First-principles data

Within hybrid DFT (HSE06), Be₃CdSe₃Te (R3m) (remark: without LO-TO splitting) is found to have a highest phonon wavenumber at q = 0 (without LO–TO splitting) of 540 cm⁻¹.